{"formula": "V6WMo", "sg": "Amm2", "case": "neutral Mo vacancy, 32-atom cell, from the pure elements", "xc": "HSE06", "remark": "doubtful: it includes the strain energy of another functional's geometry", "energy of formation [eV]": 3.72}
{"formula": "Ti3NbC2N2", "sg": "Cmmm", "case": "neutral vacancy on the carbon sublattice, relative to the pure elements, supercell of 32 atoms", "xc": "r2SCAN", "energy of formation [eV]": 0.81}